DFT results

Crystal, Symmetry, Case, Method, Remark, Result, experiment
orthorhombic CdCoF4, "Cmmm, no. 65", -, DFT-PBEsol, -, mass density 5.146 g/cc; mean distance to the closest neighbouring atom 2.051 Å; lattice parameter along the a axis 6.926 Å; unit-cell edge length b 6.947 Å; unit cell dimension c 3.318 Å; average distance from the Co site to its 6 nearest neighbors 2.042 Å, -
monoclinic FeBi2SnO6, "Cm, no. 8", -, DFT-PBE, not the ground state, mass density 7.599 g/cc; mean distance to the closest neighbouring atom 2.037 Å; lattice parameter along the a axis 6.084 Å; unit-cell edge length b 5.918 Å; unit cell dimension c 8.360 Å; conventional unit cell angle β 91.67 deg, -
orthorhombic CsLaSi4, "Pmmm, no. 47", -, DFT-PBEsol, -, mass density 3.928 g/cc; mean distance to the closest neighbouring atom 2.703 Å; lattice parameter along the a axis 3.925 Å; unit-cell edge length b 4.414 Å; unit cell dimension c 9.375 Å; average distance from the Cs site to its 14 nearest neighbors 3.874 Å, -
Pb2SSe, P3m1, -, DFT-PBE, -, mass density 6.214 g/cc; mean distance to the closest neighbouring atom 2.905 Å; lattice parameter along the a axis 5.112 Å; unit cell dimension c 6.205 Å; average distance from the Pb site to its 4 nearest neighbors 2.949 Å, -
trigonal Al3PBiSb, "P3m1, no. 156", -, DFT-PBE, -, mass density 4.414 g/cc; mean distance to the closest neighbouring atom 2.552 Å; lattice parameter along the a axis 4.275 Å; unit cell dimension c 10.52 Å; average distance from the Bi site to its 4 nearest neighbors 2.710 Å, -
Sr2TiNbO6, P4/mmm, -, DFT-PBE, -, mass density 5.322 g/cc; mean distance to the closest neighbouring atom 2.149 Å; lattice parameter along the a axis 4.007 Å; unit cell dimension c 8.006 Å; average distance from the Nb site to its 6 nearest neighbors 2.006 Å, -
rhombohedral AsSb3Se3Te3, "R3m, no. 160", -, PBE+D3(BJ), -, mass density 6.373 g/cc; mean distance to the closest neighbouring atom 2.886 Å; lattice parameter along the a axis 4.095 Å; unit cell dimension c 57.06 Å; average distance from the As site to its 6 nearest neighbors 2.917 Å, -
SnSi3O8, R3m, -, DFT-PBEsol, -, mass density 2.322 g/cc; mean distance to the closest neighbouring atom 1.641 Å; lattice parameter along the a axis 5.459 Å; unit cell dimension c 27.51 Å; average distance from the Sn site to its 4 nearest neighbors 1.878 Å, -
rhombohedral La5ScO9, "R3, no. 146", -, DFT-PBE, -, mass density 6.024 g/cc; mean distance to the closest neighbouring atom 2.275 Å; lattice parameter along the a axis 6.701 Å; unit cell dimension c 18.79 Å; average distance from the Sc site to its 4 nearest neighbors 2.025 Å, -
cubic NiCu7, "Fm-3m, no. 225", +1% (001) biaxial strain, DFT-PBEsol, -, mass density 9.287 g/cc; mean distance to the closest neighbouring atom 2.506 Å; shortest bond length from Cu to its first coordination sphere 2.506 Å; maximum first-shell bond length around copper 2.536 Å; strain component in the direction normal to (001) -1.438 %, -
rhombohedral elemental antimony, "R-3m, no. 166", -, DFT (LDA), -, mass density 6.978 g/cc; mean distance to the closest neighbouring atom 2.899 Å; lattice parameter along the a axis 4.283 Å; unit cell dimension c 10.94 Å; average distance from the Sb site to its 6 nearest neighbors 3.083 Å, "density 6.69 g/cm³ (300 K), a = 4.301, c = 11.222 Å (A7)"
monoclinic PdPt3Si4, "Pm, no. 6", -, DFT-PBE, -, mass density 10.91 g/cc; mean distance to the closest neighbouring atom 2.441 Å; lattice parameter along the a axis 5.632 Å; unit-cell edge length b 3.604 Å; unit cell dimension c 6.026 Å; conventional unit cell angle β 90.09 deg, -
Sr2TiZrSe6, P4/mmm, -, DFT-PBEsol, -, mass density 5.017 g/cc; mean distance to the closest neighbouring atom 2.697 Å; lattice parameter along the a axis 5.086 Å; unit cell dimension c 10.09 Å; average distance from the Se site to its 2 nearest neighbors 2.536 Å, -
orthorhombic Au4CoIn2Sn, "Pmm2, no. 25", -, DFT-PBEsol, -, mass density 13.06 g/cc; mean distance to the closest neighbouring atom 2.735 Å; lattice parameter along the a axis 3.297 Å; unit-cell edge length b 4.374 Å; unit cell dimension c 10.54 Å; average distance from the Co site to its 7 nearest neighbors 2.770 Å, -
rhombohedral Sc2InB2N5, "R-3m, no. 166", -, DFT-PBEsol, -, mass density 5.354 g/cc; mean distance to the closest neighbouring atom 2.060 Å; lattice parameter along the a axis 2.976 Å; unit cell dimension c 35.95 Å; average distance from the B site to its 6 nearest neighbors 1.975 Å, -
BiMn2AsO6, R3, -, DFT-PBE, -, mass density 6.201 g/cc; mean distance to the closest neighbouring atom 1.937 Å; lattice parameter along the a axis 5.586 Å; unit cell dimension c 14.56 Å; average distance from the As site to its 3 nearest neighbors 1.875 Å, -